Simulation summary

Calculations on Cd₃Ir₂Ag in P4/mmm, No. 123 with LAK yield a formation energy of 0.2 eV/atom.

Calculations on YCoIn₂ in Cmcm, No. 63 with MACE-MPA-0 (machine-learned potential) yield a formation energy of -0.3 eV/atom.

Calculations on Pd₅Pt₃Si₄ in I-42m, No. 121 with TPSS yield a formation energy of -0.6 eV/atom.

With r2SCAN+rVV10, we obtain for HgZn₄Te₄S in I-4, No. 82 (remark: doubtful: it includes the strain energy of another functional's geometry) a formation energy of -0.5 eV/atom.

Calculations on TaRu₂Cu in Fm-3m, No. 225 with BEEF-vdW yield a formation energy of -0.1 eV/atom.

With HSE06 hybrid DFT, we obtain for Ti₆ZnAs₂ in P-62m, No. 189 a formation energy of -0.7 eV/atom.

With DFT (PBEsol), we obtain for BeZn3S4 in P3m1 a formation energy of -0.9 eV/atom.

Calculations on LaPtGaN in P4/nmm, No. 129 with PET-OMAD-S (machine-learned potential) yield a formation energy of -1.0 eV/atom.

Calculations on Rb₃WS₄ in I-43m, No. 217 with DFT (PBEsol) yield a formation energy of -0.9 eV/atom.

With DFT (PBEsol), we obtain for BaIrH₆ in R-3m, No. 166 a formation energy of -0.2 eV/atom.

With HSE06 hybrid DFT, we obtain for LaNiZnGe in R3m, No. 160 a formation energy of -0.5 eV/atom.

With DFT (PBEsol), we obtain for InGa₂P₂As in P1, No. 1 a formation energy of -0.3 eV/atom.

With AM05, we obtain for Ag₅Cu in Pmmm, No. 47 (remark: doubtful: it includes the strain energy of another functional's geometry) a formation energy of 0.1 eV/atom.

With AM05, we obtain for BaSiClF₅ in I4mm, No. 107 a formation energy of -3.2 eV/atom.

Calculations on Cd2SiO4 in I4/mmm with HSE06 hybrid DFT yield a formation energy of -1.6 eV/atom.

With r2SCAN+rVV10, we obtain for VMn₂ in C2/m, No. 12 (remark: doubtful) a formation energy of -0.1 eV/atom.

Calculations on YNi₂In in P6₃/mmc, No. 194 with HSE06 hybrid DFT (remark: doubtful: it includes the strain energy of another functional's geometry) yield a formation energy of -0.4 eV/atom.

Calculations on MgHgZn2S4 in R3m with DFT (PBEsol) yield a formation energy of -0.8 eV/atom.

With HSE06 hybrid DFT, we obtain for TiAl4 in I4/m a formation energy of -0.2 eV/atom.

With DFT-LDA, we obtain for Zn₂Hg₃Te₅ in I-4m2, No. 119 (remark: doubtful: it includes the strain energy of another functional's geometry) a formation energy of -0.1 eV/atom.

Calculations on Sc₅FeTe₆ in P-31m, No. 162 with PET-OMat-S (machine-learned potential) yield a formation energy of -1.0 eV/atom.

With RPA@PBEsol, we obtain for Co3Zn in P-6m2 (remark: doubtful: it includes the strain energy of another functional's geometry) a formation energy of 0.0 eV/atom.

Calculations on GeBi₄STe₆ in P-3m1, No. 164 with rVV10 yield a formation energy of -0.2 eV/atom.

With r2SCAN meta-GGA, we obtain for AgAlSn in F-43m, No. 216 a formation energy of 0.1 eV/atom.